## Ta2WNb3C3N3 in P31m, neutral interstitial N, 36-atom supercell
PBEsol results
density of states within about 0.4 eV of the Fermi level: 0.314 states/eV per atom

## Ba2SbVO6 in P4/mmm, neutral interstitial Cu atom, 30-atom supercell
PBE results
density of states within about 0.4 eV of the Fermi level: 0.300 states/eV per atom
spin polarisation near the Fermi level: 79.22 %
net spin moment of the cell: 4.687 μB
largest spin moment on one atom: 1.226 μB

## IrPtGeSi in Pm, Al replacing Si (next to 2 Ge, 2 Ir and 4 Pt), x_Al = 12.5%
r²SCAN+rVV10 results
density of states within about 0.4 eV of the Fermi level: 0.189 states/eV per atom

## CoNi2S4 in Fddd
r²SCAN results
density of states within about 0.4 eV of the Fermi level: 0.482 states/eV per atom

## ordered WReS3.5Se0.5 in Pm
LDA results
density of states within about 0.4 eV of the Fermi level: 0.388 states/eV per atom

## C54 TiSi2 in Fddd
WC results
density of states within about 0.4 eV of the Fermi level: 0.362 states/eV per atom

## Ge4Si3C in P3m1
TPSS results
density of states within about 0.4 eV of the Fermi level: 0.124 states/eV per atom

## TaCoW2 in F-43m
LDA results
remark: not the ground state
density of states within about 0.4 eV of the Fermi level: 0.938 states/eV per atom
spin polarisation near the Fermi level: -5.66 %
largest spin moment on one atom: 1.037 μB

## ordered Ta2Mo0.5W0.5CN2 in Cm
SCAN results
density of states within about 0.4 eV of the Fermi level: 0.107 states/eV per atom

## CaZn2Sb2 in P-3m1, neutral Ca vacancy, 30-atom cell
PBE results
density of states within about 0.4 eV of the Fermi level: 0.213 states/eV per atom

## LaPd2Sb2 in P4/nmm
PBEsol results
density of states within about 0.4 eV of the Fermi level: 0.407 states/eV per atom

## alpha-WB in I41/amd
revPBE results
density of states within about 0.4 eV of the Fermi level: 0.322 states/eV per atom

## TiCrC2 in R-3m, neutral Ti antisite on the Cr site, 28-atom supercell
LDA results
density of states within about 0.4 eV of the Fermi level: 0.507 states/eV per atom

## B5N3As2 in R3m, neutral B antisite on the As site (site 2 of 2), 40-atom supercell
rSCAN results
density of states within about 0.4 eV of the Fermi level: 0.051 states/eV per atom

## Hf4C3N in Pm-3m, B replacing C, 1 out of 12
r²SCAN results
remark: doubtful: the k-mesh, or the interpolation on it, may be too coarse
density of states within about 0.4 eV of the Fermi level: 0.177 states/eV per atom

## Ta3W4 in R3, neutral W-on-Ta antisite, 35-atom cell
optB88-vdW results
density of states within about 0.4 eV of the Fermi level: 0.533 states/eV per atom